- a-InGaZnO4, O atom (neighbours Ga at 1.92 Å (which has 5 O), Zn at 1.97 Å (4 O), Zn at 2.06 Å (5 O), In at 2.18 Å (5 O)), quenched structure 8, no defects, broadening of 1 eV, energy axis shifted so the ZnO peak matches experiment: r2SCAN with a full core hole (remark: such values missed their lab check; a learned potential made the glass) rising-edge energy at 0.25 Mb in the O K-edge absorption spectrum 532.42 eV, center of mass of the O K-edge XAS spectrum between 528 and 548 eV 538.81 eV, 1st peak energy in O K-XANES (of 3 peaks) 534.5 eV, energy of the 2nd of 3 peaks in the O K-edge XANES 538.9 eV, oxygen K-edge NEXAFS peak position (3rd peak out of 3) 542.3 eV